Calculated properties

Within PBEsol, C<sub>5</sub>GeSi<sub>5</sub>Sn in Cm (-1% (001) biaxial strain) is found to have a density of states within about 0.4 eV of the Fermi level of 0.148 states/eV per atom, an energy relative to the unstrained cell of 2.000 meV/atom and a mean in-plane stress, positive in tension of -1.953 GPa.
Within PBE, ordered Hf<sub>1.5</sub>Zr<sub>0.5</sub>NbN<sub>3</sub> in P3m1 (+1.2% (0001) biaxial strain) is found to have a density of states within about 0.4 eV of the Fermi level of 0.397 states/eV per atom and a mean in-plane stress, positive in tension of 4.832 GPa.
Al<sub>5</sub>Ta in R-3c was studied in PBEsol, where its density of states within about 0.4 eV of the Fermi level equals 0.273 states/eV per atom.
Within PBEsol, Nb<sub>2</sub>O<sub>8</sub>TiW in Pm (+1% [001] uniaxial strain, lateral dimensions fixed) is found to have a density of states within about 0.4 eV of the Fermi level of 0.472 states/eV per atom, an energy relative to the unstrained cell of 1.006 meV/atom and a uniaxial stress, positive in tension of 3.355 GPa.
VO2 in P21/c was studied in PBE, where its density of states within about 0.4 eV of the Fermi level equals 0.375 states/eV per atom, its spin polarisation near the Fermi level equals 97.51 % and its largest spin moment on one atom equals 1.177 μB.
Within PBEsol, ordered Zr<sub>5</sub>Al<sub>0.5</sub>Ga<sub>0.5</sub>Sn<sub>3</sub> in P-31m is found to have a density of states within about 0.4 eV of the Fermi level of 0.604 states/eV per atom.
Se<sub>5</sub>TaTe<sub>3</sub>W<sub>3</sub> in Pm (+1.5% [100] uniaxial strain, lateral dimensions fixed) was studied in PBE+D3(BJ) (remark: doubtful: the cell may not be fully relaxed), where its density of states within about 0.4 eV of the Fermi level equals 0.299 states/eV per atom, its energy relative to the unstrained cell equals 2.669 meV/atom and its uniaxial stress, positive in tension equals 2.271 GPa.
Ti2NbN3 in Pmmm (+0.75% shear strain between [001] and [010]) was studied in r2SCAN, where its density of states within about 0.4 eV of the Fermi level equals 0.427 states/eV per atom, its energy relative to the unstrained cell equals 0.258 meV/atom and its shear stress equals 1.082 GPa.
Within r2SCAN, Mo<sub>2</sub>N<sub>3</sub>W in Cmc2<sub>1</sub> is found to have a density of states within about 0.4 eV of the Fermi level of 0.442 states/eV per atom.
N<sub>6</sub>NbTa<sub>5</sub> in Cm (-0.5% (010) biaxial strain) was studied in r2SCAN, where its density of states within about 0.4 eV of the Fermi level equals 0.100 states/eV per atom, its energy relative to the unstrained cell equals 1.378 meV/atom and its mean in-plane stress, positive in tension equals -3.514 GPa.
Si<sub>4</sub>WZr in P2 was studied in r2SCAN, where its density of states within about 0.4 eV of the Fermi level equals 0.251 states/eV per atom.
Within BLYP, C<sub>9</sub>Si<sub>3</sub>Sn<sub>4</sub> in P3m1 (+1.6% (0001) biaxial strain) is found to have a density of states within about 0.4 eV of the Fermi level of 0.154 states/eV per atom.
Within optB88-vdW, NbRu2IrO8 in Imm2, #44 is found to have a density of states within about 0.4 eV of the Fermi level of 0.481 states/eV per atom.
Within PBEsol, AsIn in Pmmn (in the InSb lattice) is found to have a density of states within about 0.4 eV of the Fermi level of 0.474 states/eV per atom.
Ge<sub>2</sub>TaTi in Pmmn (in the HfTiGe<sub>2</sub> lattice) was studied in rev-vdW-DF2, where its density of states within about 0.4 eV of the Fermi level equals 0.520 states/eV per atom.
N<sub>2</sub>TaV in P-6 was studied in PBEsol (remark: doubtful), where its density of states within about 0.4 eV of the Fermi level equals 0.256 states/eV per atom.
SnSi5C4Ge2 in P3m1 (+1.5% biaxial strain in the (10-10) plane, other dimensions held) was studied in LDA, where its density of states within about 0.4 eV of the Fermi level equals 0.166 states/eV per atom.
Within GFN1-xTB (tight binding), NbS<sub>6</sub>Se<sub>2</sub>W<sub>3</sub> in P3m1 is found to have a density of states within about 0.4 eV of the Fermi level of 0.289 states/eV per atom.
Within PBEsol, FeNi<sub>8</sub>Pt<sub>7</sub> in Fmmm is found to have a density of states within about 0.4 eV of the Fermi level of 1.339 states/eV per atom, a spin polarisation near the Fermi level of -40.18 % and a largest spin moment on one atom of 3.070 μB.
Within PBE, Mn5Ga3 in P63/mcm is found to have a density of states within about 0.4 eV of the Fermi level of 0.835 states/eV per atom, a spin polarisation near the Fermi level of -3.03 % and a largest spin moment on one atom of 3.033 μB.
Within revPBE, O<sub>4</sub>PtW in P2/c is found to have a density of states within about 0.4 eV of the Fermi level of 0.403 states/eV per atom.
Within PBEsol, filled skutterudite LaP<sub>12</sub>Ru<sub>4</sub> is found to have a density of states within about 0.4 eV of the Fermi level of 0.208 states/eV per atom.
Within rev-vdW-DF2, NbSe<sub>2</sub>Te<sub>6</sub>W<sub>3</sub> in Pm is found to have a density of states within about 0.4 eV of the Fermi level of 0.358 states/eV per atom.
Ag<sub>9</sub>InSbSn in P4mm (under uniaxial strain of +2.4% in the [110] direction) was studied in PBEsol, where its density of states within about 0.4 eV of the Fermi level equals 0.312 states/eV per atom.